DFT results

With PBE+D3(BJ), we obtain for trigonal Ga3InS2Se2 (#156) (+3.6% biaxial strain in the (10-10) plane) a mean electron mass of 0.16 electron masses.

With r²SCAN, we obtain for rhombohedral GaIn2O6Sc (#146) a mean electron mass of 0.30 electron masses.

Calculations on Si2N2O (Cmc21) (+1.2% uniaxial strain along [100]) with PBE yield a mean electron mass of 0.47 electron masses.

With LDA, we obtain for willemite-II N4Si3 (+3.38% shear strain between [001] and [110]) (remark: doubtful) a mean electron mass of 0.63 electron masses. When N4Si3 (amorphous) is measured, the electron mass is 0.5 m_e (film, approximate value).

With PBE, we obtain for tetragonal AlNbO4 (#115) (remark: doubtful) a mean electron mass of 0.72 electron masses.

Calculations on trigonal ordered In0.5Ga0.5Se (#156) with PBEsol+D3(BJ) yield a mean electron mass of 0.06 electron masses.

With GLLB-SC, we obtain for BaMgF2Br2 (Cm) (on the lattice of BaMgF2Cl2) a mean electron mass of 0.77 electron masses.

With r²SCAN, we obtain for hexagonal InO7ScZn4 (#194) (+3% biaxial strain in the (0001) plane, other dimensions held) a mean electron mass of 0.23 electron masses.

With LDA, we obtain for monoclinic OsSSb (#14) (remark: doubtful) a mean electron mass of 0.80 electron masses.

With PBE, we obtain for trigonal Cu2InO4Sc (#162) a mean electron mass of 0.63 electron masses.

Calculations on orthorhombic Cs2Se2Te (#36) with GLLB-SC yield a mean electron mass of 0.51 electron masses.

Calculations on monoclinic Hf2O9Pb3Sn (#8) with PBEsol (remark: doubtful) yield a mean electron mass of 0.35 electron masses.

With optB88-vdW, we obtain for monoclinic AlBrCuI3 (#8) a mean electron mass of 0.65 electron masses.

Calculations on rhombohedral C5GeSi5Sn (#146) (+1% biaxial strain in the (0001) plane) with MS2 yield a mean electron mass of 0.36 electron masses.

With PBE+D3(BJ), we obtain for Sn2HfS6 (P-3m1) (-1% biaxial strain in the (0001) plane) a mean electron mass of 0.50 electron masses.

Calculations on orthorhombic NbO8Sc2Ta (#71) with r²SCAN yield a mean electron mass of 0.96 electron masses.

Calculations on AgNO3 (R3m) (on the lattice of KNO3) with LAK (remark: doubtful: it relaxed to a cell whose proportions differ from the given one's by over 8%) yield a mean electron mass of 0.71 electron masses.

Calculations on rhombohedral BiO6Sn2Ta (#148) with PBE (remark: doubtful) yield a mean electron mass of 1.90 electron masses.

Calculations on GeSc2TiO6 (R3) (+2% biaxial strain in the (0001) plane) with LDA (remark: doubtful) yield a mean electron mass of 2.50 electron masses.

With LDA, we obtain for monoclinic ordered Ge0.5Si0.5O2 (#4) (+2% biaxial strain in the (001) plane) a mean electron mass of 0.55 electron masses.

With SCAN, we obtain for orthorhombic O6Pb2TiZr (#25) (remark: doubtful) a mean electron mass of 0.50 electron masses.

Calculations on orthorhombic CCaO3 (#62) with PBEsol+D3 yield a mean electron mass of 1.32 electron masses.

Calculations on monoclinic GeHfO8SnZr (#6) (-1.5% uniaxial strain along [001]) with GLLB-SC yield a mean electron mass of 0.45 electron masses.

With PBE, we obtain for tetragonal O6Pb2SnTi (#99) (-1.2% uniaxial strain along [001]) a mean electron mass of 0.47 electron masses.